Ca2ZrFeO6 (Fm-3m)
functional: DFT-PBE
D_calc: 4.479 g/cm^3